Compound	System	Functional	Remark	Result
bare (0001) face of ruthenium	reaction [C4H9S]* + CCTBA → [C4H9S]Co2(CO)5(C6H10)* + CO (CCTBA = dicobalt hexacarbonyl tert-butylacetylene) at a full inhibitor layer of butanethiol (bound by BuSH → C4H9S* + ½ H2; 5.7 per nm²), in-plane cell area 1.57 nm², pressure of the gas 10 Pa	transition-state theory on r2SCAN+rVV10	not checked against measurements; from a constrained structure, not a true saddle; with estimated vibrations	log10 of the rate constant of the reaction from the adsorbed state in s⁻¹ (250 °C) -60.3
Si0.5Ge0.5(100)-(2×1), with one H on each dimer atom	reaction MoOCl4 → MoOCl3* + Cl* (opening one of the surface's Si-Ge bonds), 1.22 nm² cell, gas at 10 Pa	transition-state theory on rev-vdW-DF2//r2SCAN+rVV10	this method missed its lab check on sticking probabilities; a lower path may exist; a spin crossing wasn't calculated; a structure isn't fully relaxed; an electron probably moves on adsorption; its electronic state is in doubt; one random arrangement of the alloy; other bonds change too; with estimated vibrations	log10 of the rate constant of the reaction from the adsorbed state in s⁻¹ (250 °C) 3.3
clean TiN(100) surface	reaction Si2Cl6 → Si(SiCl3)Cl2* + Cl* at a full inhibitor layer of butanethiol (bound by BuSH → C4H9S* + ½ H2; 5.6 per nm²), in-plane cell area 1.78 nm², pressure of the gas 10 Pa	transition-state theory on rev-vdW-DF2//r2SCAN+rVV10	not checked against measurements; from a constrained structure, not a true saddle; the reference layer relaxed to a lower form; with estimated vibrations	log10 of the rate constant of the reaction from the adsorbed state in s⁻¹ (400 °C) -16.5
a-HfO2 slab with 6.7 surface OH per nm²	reaction O-[C4H12NSi]* + Hf(NEtMe)4 → O-Hf(NEtMe)3* + [C4H12NSi]NEtMe (Hf(NEtMe)4 = tetrakis(ethylmethylamido)hafnium) at a full inhibitor layer of bis(dimethylamino)dimethylsilane (bound by SiMe2(NMe2)2 + H* → SiC4H12N* + C2H7N; 1.7 per nm²), in-plane cell area 1.19 nm², pressure of the gas 10 Pa	transition-state theory on r2SCAN+rVV10	not checked against measurements; a higher saddle may lie on the way; from a constrained structure, not a true saddle; one patch of a glass that a learned potential made; other bonds change too; the true top may be higher; with estimated vibrations	log10 of the rate constant of the reaction from the adsorbed state in s⁻¹ (250 °C) -7.0
bare W(110)	reaction [C4H9S]* + MoO2Cl2 → Cl* + [C4H9S]MoO2Cl at a full inhibitor layer of butanethiol (bound by BuSH → C4H9S* + ½ H2; 6.1 per nm²), less one molecule per cell,, 1.48 nm² cell, gas at 10 Pa	transition-state theory on optB88-vdW//r2SCAN+rVV10	not checked against measurements; from a constrained structure, not a true saddle; the adsorbed precursor is ionized, so this holds only at about one per cell; the reference layer relaxed to a lower form; the top may be a constrained point on the way into the layer; with estimated vibrations	log10 of the rate constant of the reaction from the adsorbed state in s⁻¹ (400 °C) 6.9
amorphous SiO2 with 4.1 OH per nm²	reaction O-[C3H9Si]* + CoCp(CO)2 → O-Co(CO)2* + [C3H9Si]C5H5 (CoCp(CO)2 = dicarbonyl(cyclopentadienyl)cobalt) at a full inhibitor layer of (dimethylamino)trimethylsilane (bound by SiMe3(NMe2) + H* → SiC3H9* + C2H7N; 2.8 per nm²), less one molecule per cell,, 1.45 nm² cell, gas at 10 Pa	transition-state theory on rev-vdW-DF2//r2SCAN+rVV10	not checked against measurements; from a constrained structure, not a true saddle; one patch of a glass that a learned potential made; the slab has a lower form; with estimated vibrations	log10 of the rate constant of the reaction from the adsorbed state in s⁻¹ (250 °C) -26.8
wurtzite CoO(0001) with 5.7 bridging OH per nm² (a model of cobalt's native oxide)	reaction MoO2Cl2 → MoO2Cl* + Cl* at a full inhibitor layer of aniline (bound by aniline + OH* → C6H6N* + H2O; 3.6 per nm²), 1.40 nm² cell, gas at 10 Pa	transition-state theory on optB88-vdW//r2SCAN+rVV10	not checked against measurements; a higher saddle may lie on the way; from a constrained structure, not a true saddle; this method nearly closes the oxide's gap; with estimated vibrations	log10 of the rate constant of the reaction from the adsorbed state in s⁻¹ (400 °C) 11.1
bare (111) face of copper	reaction Mo(C6H6)2 → Mo(C6H6)* + C6H6*, in-plane cell area 0.88 nm², pressure of the gas 10 Pa	transition-state theory on optB88-vdW//r2SCAN+rVV10	r2SCAN+rVV10 missed its lab check on sticking probabilities; a lower path may exist; crowded by its periodic images; with estimated vibrations	log10 of the rate constant of the reaction from the adsorbed state in s⁻¹ (250 °C) -3.8